Computed values

HfTiV2C2N2 [P4/mmm], 2 + 2 superlattice by PBE → theoretical band gap 0.00 eV
NiClBr, ultrathin sheet by LDA (VWN)+U → net magnetic moment 0.67 μB per atom
ZrTiTa2Si3Ge [Pm], 1 + 1 superlattice by PET-MAD-S 1.6 (machine-learned potential) → elastic Debye temperature 396.6 K
MoTe2, ultrathin sheet, bilayer, 180° twist, Te above a hollow site by rev-vdW-DF2 → ionization potential 5.12 eV
HfZrTaNbS8 [P2/m], SL with (m, n) = (1, 1) by PBE+D3(BJ) → mean distance from Ta to its 6 nearest neighbours 2.473 Å, mean distance from Nb to its 6 nearest neighbours 2.482 Å
ZrWSn2Se4S4 [C2/m], SL with (m, n) = (1, 1) by PET-OMat-S (machine-learned potential) → shear modulus (Hill average) 17.96 GPa, Young's modulus (Hill average) 44.80 GPa, highest zone-centre vibration of the computed cell 330.5 cm⁻¹, Poisson's ratio (Hill average) 0.247, longitudinal speed of sound in a polycrystal 3.245 km/s, transverse speed of sound in a polycrystal 1.881 km/s
CoPdNi [P3m1] by LDA (remark: doubtful: it includes the strain energy of another functional's geometry) → formation energy 0.11 eV per atom
ordered Ba0.5Sr0.5Al4 [P4/mmm], SL with (m, n) = (1, 1) by PET-OMAD-S (machine-learned potential) → bulk modulus 51 GPa
MoS2, ultrathin sheet, 180°-twisted bilayer, S-on-S stacking by PET-MAD-S 1.6+D3(BJ) (machine-learned potential) → binding energy of the two layers 0.275 J/m²
MnCoPt2Pd2Ni2 [Pmmm], 2 + 2 superlattice by vdW-DF2 (remark: doubtful: it includes the strain energy of another functional's geometry) → formation energy 0.02 eV per atom
Cs2WBr3Cl3 [R-3m], SL with (m, n) = (2, 2) by r2SCAN → volume 32.7 Å³ per atom
InGaSeTe, ultrathin sheet by PBE+D3(BJ) (remark: doubtful) → ionization potential 4.88 eV
BiSbSe3, ultrathin sheet by r2SCAN+rVV10 (remark: doubtful) → ionization potential 5.83 eV
BiSbSe2Te, ultrathin sheet, two monolayers in the same orientation, selenium above bismuth by PBEsol+D3(BJ) → theoretical band gap 0.58 eV
MoSe2, ultrathin sheet, two monolayers stacked with a 180° twist, selenium above molybdenum by PBE+D3(BJ) → theoretical smallest direct gap 1.515 eV
Ti4AlInN2 [P-6m2], SL with (m, n) = (1, 1) by LDA → density of states within about 0.4 eV of the Fermi level 0.482 states/eV per atom